W2Mo (Cmcm), (001) surface, 6.7 Å film; DFT-PBEsol; surface energy σ 3.51 J/m2
OZr4 (Pm-3m), sulfur at the oxygen position (SO), 1 in every 7 substituted; DFT (LDA) (remark: doubtful: it includes the strain energy of another functional's geometry); substitution energy 3.34 eV
La2Pt6Pd2P (Cm); DFT-r2SCAN; lattice parameter a 5.410 Å; unit-cell parameter b 17.63 Å; unit-cell edge length c 4.297 Å
In8Sn3 (C2/m), (110)-oriented surface, 4.3 Å thin film; DFT-r2SCAN; surface energy σ 0.41 J/m2
Au2InZn2 (P4/mbm), (100)-oriented surface, 11.7 Å thin film; DFT-HSE06 (remark: doubtful: it includes the strain energy of another functional's geometry); surface energy σ 0.75 J/m2
Al3As2In2P3 (Imm2); DFT (LDA); calculated lowest direct bandgap 1.106 eV
trisilver arsenate (P-43n), titanium at the arsenic position (TiAs), 1 in every 4 substituted; DFT-r2SCAN; electronic density of states near the Fermi level (within about 0.4 eV) 0.394 states/eV per atom
potassium chromium disulfide (R3m), lead at the chromium position (PbCr), 1 in every 7 substituted; DFT-r2SCAN; total spin moment ms of the cell 17 Bohr magnetons; largest single-site spin moment (m_max) 2.942 Bohr magnetons
HfNb5Ta4 (P4/mmm), (101)-oriented surface, 6.4 Å thin film; DFT-HSE06; calculated band-gap energy 0.00 eV
Co8FeHf3 (R3m), neutral missing hafnium atom (VHf) (next to 12 Co, 1 Fe and 3 Hf), simulation box of 36 atoms; DFT-PBEsol; mean outward relaxation of the nearest neighbours around the defect -0.056 Å; maximum change in position of a host atom 0.373 Å
GaRh2Ta (P4/mmm), (110)-oriented surface, 4.1 Å thin film; DFT-HSE06; calculated band-gap energy 0.00 eV
Co4Ni3Ag (P-4m2), neutral Ni vacancy (next to 4 Ag, 4 Co and 4 Ni), 32-atom cell, from the pure elements; DFT-r2SCAN; defect formation enthalpy ΔHf 0.88 eV